| Compound | Symmetry | Case | Functional | min. optical phonon freq. at Γ (imag. as negative) [cm^-1] |
|---|---|---|---|---|
| ordered SrCaMgAs0.5P1.5 | No. 8 | +2.25% shear strain between [001] and [010] | r²SCAN | 83.99 |